Computed values

r2SCAN gives the (100) surface of ullmannite-type IrSbS a surface energy σ of 1.25 J/m2.
LDA predicts that the (101̄3) surface of intermetallic U₄WMo [P6/mmm, #191] has a surface energy σ of 2.63 J/m2.
r2SCAN+rVV10 gives the (111) surface of intermetallic Pt₅Zn₄Ga [Cmmm, #65] a surface energy σ of 1.91 J/m2.
r2SCAN gives the (211) surface of L12 LaSn3 [Pm-3m] a surface energy σ of 0.61 J/m2.
r2SCAN predicts that the (100) surface of MgGeTeO6 [P42nm] has a surface energy σ of 1.27 J/m2.
r2SCAN+rVV10 predicts that the (012) surface of Ga₃OCl₅ [P2₁/c, #14] has a surface energy σ of 0.15 J/m2.
r2SCAN+rVV10 predicts that the (001) surface of Cu₂CdGeTe₃S [Cm, #8] (remark: may be polar) has a surface energy σ of 0.79 J/m2.
r2SCAN gives the (110) surface of Ta3Sb [Pm-3n] a surface energy σ of 2.08 J/m2.